Calculations on a Zn_Mg center in periclase (magnesium monoxide) with the study of a defect (r²SCAN, against HSE06's band edges, with one trapped carrier's self-interaction removed) yield a defect formation energy (DFE) with E_F at the center of the band gap, under defect-favoring growth conditions of 0.27 eV.
With the study of a defect (r²SCAN+rVV10, against HSE06's band edges), we obtain for an Oᵢ center in WZ indium monoarsenide a defect formation energy (DFE) with E_F at the center of the band gap, under defect-favoring growth conditions of 1.88 eV and a ΔE_f of the interstitial (E_F at mid-gap, μ of the pure element) of -0.83 eV.
Calculations on interstitial C in Bi2O2Te [I4/mmm] with the study of a defect (r²SCAN, against HSE06's band edges) yield a defect formation energy (DFE) with E_F at the center of the band gap, under defect-favoring growth conditions of 3.55 eV and a ΔE_f of the interstitial (E_F at mid-gap, μ of the pure element) of 2.81 eV.
With the study of a defect (r²SCAN, against HSE06's band edges), we obtain for a Mn_Sn center in ilmenite magnesium metastannate a defect formation energy (DFE) with E_F at the center of the band gap, under defect-favoring growth conditions of 0.40 eV.
With the study of a defect (r²SCAN, against HSE06's band edges), we obtain for a Nᵢ center in bismuth orthoniobate (BiNbO₄) [P1̄, no. 2] a defect formation energy (DFE) with E_F at the center of the band gap, under defect-favoring growth conditions of 4.50 eV and a ΔE_f of the interstitial (E_F at mid-gap, μ of the pure element) of 3.47 eV.
With the study of a defect (r²SCAN+rVV10, against HSE06's band edges), we obtain for a Cr_Al center in ordered AlSb₀.₅As₀.₅ [I4̄2d, no. 122] a defect formation energy (DFE) with E_F at the center of the band gap, under defect-favoring growth conditions of 1.53 eV.
Calculations on a Hᵢ center in PtSbSi [Pbca, no. 61] with the study of a defect (r²SCAN+rVV10, against HSE06's band edges) yield a defect formation energy (DFE) with E_F at the center of the band gap, under defect-favoring growth conditions of 1.66 eV.
With the study of a defect (r²SCAN+rVV10, against HSE06's band edges), we obtain for a Cdᵢ center in AgAlCd₂Te₄ [I4̄2m, no. 121] a defect formation energy (DFE) with E_F at the center of the band gap, under defect-favoring growth conditions of 2.24 eV and a ΔE_f of the interstitial (E_F at mid-gap, μ of the pure element) of 1.54 eV.
With the study of a defect (r²SCAN, against HSE06's band edges), we obtain for a Ti_Zr center in N₃TaZr [Pnma, no. 62] a defect formation energy (DFE) with E_F at the center of the band gap, under defect-favoring growth conditions of 1.05 eV and a defect formation energy at mid-gap on the lowest-energy site under the most favorable growth conditions of 1.05 eV.
Calculations on interstitial Co in AgGeSiP3 [Cm] with the study of a defect (r²SCAN, against HSE06's band edges) yield a defect formation energy (DFE) with E_F at the center of the band gap, under defect-favoring growth conditions of 2.95 eV and a ΔE_f of the interstitial (E_F at mid-gap, μ of the pure element) of 1.09 eV.
With the study of a defect (r²SCAN, against HSE06's band edges), we obtain for a Fᵢ center in Bi₂Ca₂O₅ [P1̄, no. 2] a defect formation energy (DFE) with E_F at the center of the band gap, under defect-favoring growth conditions of 0.58 eV and an E_f(F_i) at E_F = E_VBM + E_g/2 with μ_F at its elemental value of -3.12 eV.
With the study of a defect (r²SCAN, against HSE06's band edges), we obtain for substitutional vanadium on the Zr site in orthorhombic perovskite lead(II) zirconate [Pbam, no. 55] a defect formation energy (DFE) with E_F at the center of the band gap, under defect-favoring growth conditions of 1.06 eV.